compound & symmetry & system & theory & result \\
\hline
CsSr₂AsCl₂ & P6̄m2, hexagonal & strained +2.25% in shear between [0001] and [11̄00] & MACE-MPA-0 (machine-learned potential) & frequency of the lowest Γ-point optical mode (negative values denote imaginary frequencies) 22.47 cm⁻¹ \\
HgHF & F4̄3m, cubic & - & PBE & frequency of the lowest Γ-point optical mode (negative values denote imaginary frequencies) -369.8 cm⁻¹; direction-averaged optical dielectric constant 10.85; static refractive index n(0) averaged over directions 3.294; optical anisotropy Δn (ne − no) 0.000 \\